formula & symmetry & case & theory & remark & result \\
\hline
In4AsP3(102) surface & #121 & - & r2SCAN+rVV10 & - & surface energy 0.81 J/m2 \\
CdAsP & #24 & - & full matrix elements in PBEsol, on HSE06's bands & - & hole mobility from full matrix elements 110 cm²/(V s) \\
Sc5SbSe5 & #12 & - & r2SCAN meta-GGA & - & formation energy -1.76 eV/atom \\
Ti3O3N2 & #63 & - & r2SCAN meta-GGA & - & density 3.99 g/cm³; energy above competing phases 14 meV/atom; cohesive energy 6.62 eV/atom \\
GaRuHf(11-21) surface & #189 & - & r2SCAN meta-GGA & - & surface energy 2.10 J/m2 \\
Zr6FeGa2 & P-62m & - & DFT (PBEsol) & - & shear modulus 51 GPa; Young's modulus 134 GPa \\
Ga4TeSe3 & #186 & - & r2SCAN+rVV10 & - & lattice thermal conductivity in its best direction at 300 K by the Boltzmann equation in r2SCAN 18.13 W/(m K) \\
ZnCu2GeTe3S & #8 & - & Boltzmann equation in r2SCAN & without scattering by electrons & ratio of the best direction's lattice thermal conductivity to the worst's at 300 K by the Boltzmann equation in r2SCAN 1.18; lattice thermal conductivity in its worst direction at 300 K by the Boltzmann equation in r2SCAN 5.96 W/(m K); mean lattice thermal conductivity at 300 K by the Boltzmann equation in r2SCAN 6.64 W/(m K) \\
Bi4P3S & #6 & - & r2SCAN+rVV10 & - & density 7.89 g/cm³; energy above competing phases 116 meV/atom; cohesive energy 2.96 eV/atom; states at Fermi level 0.34 per eV per atom \\
InRhCa & #62 & - & r2SCAN meta-GGA & - & formation energy -0.61 eV/atom \\
BaCuO2 & Cmcm & - & Boltzmann equation in r2SCAN+U & - & share of the lattice thermal conductivity that is tunnelling between modes at 300 K by the Boltzmann equation in r2SCAN+U 3.37 %; mean width of the phonons, as a share of their frequency, at 300 K by the Boltzmann equation in r2SCAN+U 2.46 % \\
AlGeP & #160 & - & r2SCAN meta-GGA & - & bulk modulus 83 GPa \\
Al4ZnNi & #141 & - & linear response in r2SCAN & - & electron-phonon coupling λ 0.32 \\
ZrLa6O12 & #148 & - & r2SCAN meta-GGA & - & density 5.96 g/cm³; energy above competing phases 92 meV/atom; cohesive energy 6.79 eV/atom; states at Fermi level 0.39 per eV per atom \\
PrAlGe & I41md & - & r2SCAN meta-GGA & - & formation energy -0.78 eV/atom \\
Sn2InCu2 & #129 & - & r2SCAN, with independent particles & - & film's extinction coefficient k at 193 nm 1.92; film's refractive index n at 193 nm 0.63 \\
SnHgS3 & #20 & temperature: 300 & r2SCAN meta-GGA & - & lattice thermal conductivity in its best direction at 300 K by the Boltzmann equation in r2SCAN 0.78 W/(m K); mean lattice thermal conductivity with one isotope of each element at 300 K by the Boltzmann equation in r2SCAN 0.64 W/(m K); share of the heat-carrying phonons' scattering that is by four-phonon collisions at 300 K by the Boltzmann equation in r2SCAN 32.0 %; free path beyond which half of the heat is carried at 300 K by the Boltzmann equation in r2SCAN 14.1 nm; lattice thermal conductivity along a at 300 K by the Boltzmann equation in r2SCAN 0.57 W/(m K); lattice thermal conductivity along b at 300 K by the Boltzmann equation in r2SCAN 0.53 W/(m K) \\
LiSiBO4(101) surface & #82 & - & r2SCAN+rVV10 & may be polar & surface energy 1.42 J/m2 \\
WNbB2 & #38 & - & r2SCAN meta-GGA & - & net magnetic moment 0.00 μB/atom \\
BaTbCuO2(BO3) & P4bm & - & r2SCAN+U & - & shear modulus 66 GPa; Young's modulus 167 GPa \\
CdNi2TeO6 & R3 & - & r2SCAN+U & - & largest longitudinal piezoelectric strain coefficient 4.2 pC/N; largest longitudinal piezoelectric stress coefficient 0.53 C/m²; largest transverse coefficient e31,f of a clamped film 0.67 C/m²; hydrostatic piezoelectric coefficient 0.9 pC/N; least principal strain coefficient in a field along the polar axis -0.83 pC/N; largest piezoelectric shear coefficient 7.9 pC/N \\
Pd4Ge & P-421c & - & r2SCAN meta-GGA & - & spin polarisation of the current, negative for the minority spin 0.00 %; lowest plasma frequency of any direction 2.62 eV; highest plasma frequency of any direction 3.90 eV; resistivity times mean free path 17.4 10⁻¹⁶ Ω m²; resistivity times mean free path, along the best axis 14.2 10⁻¹⁶ Ω m²; resistivity times mean free path, along the worst axis 31.5 10⁻¹⁶ Ω m² \\
CuLa2CsSe4 & #63 & - & phonons at Γ and the response to a field (r2SCAN) & - & static permittivity, as AMSET was given it 13.5; polar phonon's effective energy 22 meV \\
KLiTe & P4/nmm & - & r2SCAN+rVV10 & - & lattice thermal conductivity in its best direction at 300 K by the Boltzmann equation in r2SCAN 3.39 W/(m K) \\
KNa2Sb & Fm-3m & (110) surface & r2SCAN meta-GGA & - & surface energy 0.41 J/m2 \\
Cd2RhTh & #225 & - & r2SCAN meta-GGA & - & density 10.67 g/cm³; energy above competing phases 475 meV/atom; cohesive energy 3.45 eV/atom; states at Fermi level 0.89 per eV per atom \\
Tc2MoTi & #225 & - & r2SCAN meta-GGA & - & volume 14.8 Å³/atom \\
Be2RhNi & #225 & - & DFT (PBEsol) & - & phonon-limited resistivity at 300 K along the best direction 3.80 μΩ cm; ratio of the highest to the lowest resistivity by direction 1.00; phonon-limited resistivity at 77 K by Ziman's formula 0.39 μΩ cm; rise of the phonon-limited resistivity with temperature at 300 K 0.424 % per K; Drude lifetime of the electrons at 300 K 30.2 fs; plasma energy in PBEsol 6.53 eV \\
BiRbO2 & #15 & - & r2SCAN meta-GGA & - & static dielectric constant 11.9 \\
VMg2O3 & #71 & temperature: 300 & r2SCAN+U & - & share of the heat-carrying phonons' scattering that is by four-phonon collisions at 300 K by the Boltzmann equation in r2SCAN+U 6.5 %; free path beyond which half of the heat is carried at 300 K by the Boltzmann equation in r2SCAN+U 54.1 nm \\
Al4Se3S & #186 & - & r2SCAN+rVV10 & - & shear modulus 19 GPa; Young's modulus 48 GPa \\
CoCaSi2 & #63 & - & r2SCAN meta-GGA & - & density 3.88 g/cm³; energy above competing phases 68 meV/atom; cohesive energy 4.51 eV/atom; states at Fermi level 0.53 per eV per atom \\